Computed values

BaSrNi2S6 in P-6m2, No. 187, 1/1 superlattice / r²SCAN+rVV10 (remark: doubtful: the average over energy may be far from the value at the Fermi level itself, and can even change the other way) / D(E) averaged from about 0.4 eV below to about 0.4 eV above EF: 0.388 states/eV per atom
Zn2SeS in P-4m2, 1 + 1 superlattice / TM / conduction-band effective mass: 0.15 m_e
Hf4InGaC2 in R-3m, No. 166, 2/2 superlattice / r2SCAN / D(E) averaged from about 0.4 eV below to about 0.4 eV above EF: 0.272 states/eV per atom
Nb2NiRu in P4/mmm, No. 123, 1/1 superlattice / SevenNet-l3i5 (machine-learned potential) / bulk modulus K: 209 GPa
CrFeIrPt in Pmm2, No. 25, 1/1 superlattice / BEEF-vdW (remark: not the ground state) / magnetization M: 1.47 Bohr magnetons per atom
Ag2BrI, sheet, two layers, turned 180°, I over Ag / PET-MAD-S 1.6+D3(BJ) (machine-learned potential) / bilayer E_bind per unit area: 0.237 J/m2
Ta2Si (ditantalum silicide) in I4/mcm, No. 140 / HSE03 / atomic volume: 16.0 Å^3/atom
SrO2 (strontium peroxide) in C2/c, No. 15 / HSE06 / E_form: -1.98 eV per atom [expt.: SrO2 (I4/mmm): formation enthalpy = -631.4 kJ/mol (298 K)]